Computed values

| crystal | symmetry | system | theory | remark | result |
|---|---|---|---|---|---|
| SnSSe | P2/m, No. 10 | two-dimensional structure, 2 layers | PBE+D3(BJ) | - | harmonic mean of the directional hole effective masses 0.450 m₀ |
| Sn2SbS2I3 | Cmc21, No. 36 | two-dimensional structure, 2 layers | rev-vdW-DF2 | - | harmonic mean of the directional hole effective masses 1.746 m₀ |
| scandium indium gallium oxide ScInGa2O6 | P-3m1, No. 164 | - | PBE | - | harmonic mean of the directional hole effective masses 2.304 m₀ |
| Na6O2BrCl | Fm-3m, No. 225 | - | PBEsol | - | harmonic mean of the directional hole effective masses 1.480 m₀; maximum zone-centre vibrational frequency of the computational cell 390.1 cm-1 |
| BiSb3Se4Te2 | Pm, No. 6 | two-dimensional structure, 2 layers | r2SCAN | - | harmonic mean of the directional hole effective masses 1.424 m₀ |
| ordered Hf0.5Zr0.5S2 | P2/m, No. 10 | two-dimensional structure, 3 layers | PBE+D3(BJ) | - | harmonic mean of the directional hole effective masses 0.267 m₀ |
| CdHgGa2Al2Te8 | C2, No. 5 | - | PBEsol | - | harmonic mean of the directional hole effective masses 0.227 m₀; E_mix (ref. HgGaAlTe4 and CdGaAlTe4, both I-4) -0.030 meV atom⁻¹ |
| Al4PSbAs2 | Pm, No. 6 | - | RPBE | doubtful | harmonic mean of the directional hole effective masses 0.375 m₀ |
| HfZrGe4Si2O16 | C2/m, No. 12 | - | PBEsol | - | harmonic mean of the directional hole effective masses 1.670 m₀; E_mix (ref. HfGe2SiO8 and ZrGe2SiO8, both P2/m) 0.226 meV atom⁻¹ |
| Cs3P2BrCl8 | C2/m, No. 12 | - | r2SCAN | - | harmonic mean of the directional hole effective masses 0.958 m₀; E_mix (ref. Cs3P2Cl9 and Cs3P2Br9, both P-3m1) 1.161 meV atom⁻¹ |
| indium gallium aluminum nitride In4GaAlN6 | Cm, No. 8 | - | r2SCAN | - | harmonic mean of the directional hole effective masses 0.324 m₀ |
| Al4SbAs3 | P-43m | - | PBE+D3(BJ) | - | harmonic mean of the directional hole effective masses 0.209 m₀ |
| gallium sulfide GaS | P-6m2, No. 187 | two-dimensional structure, 1 layer | GLLB-SC | - | harmonic mean of the directional hole effective masses 3.513 m₀ |
| NbSeSBr2 | C2/m, No. 12 | - | PBE+D3(BJ) | - | harmonic mean of the directional hole effective masses 1.783 m₀ |
| BaSr3Si4N8 | Cm, No. 8 | - | PBEsol | - | harmonic mean of the directional hole effective masses 0.826 m₀; E_mix (ref. BaSiN2 and SrSiN2, both Cmce) 10.87 meV atom⁻¹ |
| barium lead titanium oxide BaPbTi2O6 | I4mm, No. 107 | - | LDA | - | harmonic mean of the directional hole effective masses 0.827 m₀ |
| ordered Ga0.2Al0.8N | C2/m, No. 12 | - | PBE | doubtful | harmonic mean of the directional hole effective masses 0.752 m₀ |
| lanthanum scandium aluminum oxide La2ScAlO6 | R-3, No. 148 | - | PW91 | doubtful | harmonic mean of the directional hole effective masses 0.996 m₀ |
| indium gallium aluminum phosphide InGa5Al2P8 | I-4, No. 82 | - | revPBE+D3(BJ) | - | harmonic mean of the directional hole effective masses 0.259 m₀ |
| In3Al2P3As2 | R3m | - | PBEsol | - | harmonic mean of the directional hole effective masses 0.146 m₀ |
| ordered GeS0.5Se0.5 | P21/m, No. 11 | two-dimensional structure, 3 layers | rev-vdW-DF2 | - | harmonic mean of the directional hole effective masses 0.703 m₀ |
| rhombohedral BiI3 | R-3, No. 148 | - | revTPSS | - | harmonic mean of the directional hole effective masses 1.251 m₀ |
| GeCO4 | P1, No. 1 | - | PBEsol | doubtful | harmonic mean of the directional hole effective masses 4.569 m₀ |
| ScZnAlO4 | R3m | - | revPBE | doubtful | harmonic mean of the directional hole effective masses 1.964 m₀ |